Calculated properties

carbon-doped InAlP2 (P-4m2) with [C_Al] = 1.4×10²¹ cm⁻³ (12.5% of that sublattice) (ordered alloy, periodic array of neutral dopants, at the undoped r2SCAN lattice, site symmetry m, no spin-orbit coupling) was studied in TASK on r2SCAN geometries (remark: not checked against measurements; another form is close in energy, and other methods may prefer it; the valence band edge is ill-defined), where its computed band centre of the majority-spin C p impurity band in the band gap above the VBM equals 0.63 eV, its computed bottom of the majority-spin C p level in the gap above the valence band edge equals 0.51 eV, its computed majority-spin C p gap-level top, E − E_VBM equals 0.74 eV, its occupation of the majority-spin C-p level between the VBM and CBM equals 100 % and its fraction of the majority-spin C p in-gap state localized on C equals 31 %.